| Formula | Symmetry | Method | Formation energy per atom [eV per atom] |
|---|---|---|---|
| AlInTe₃ | R32 | PBEsol | -0.27 |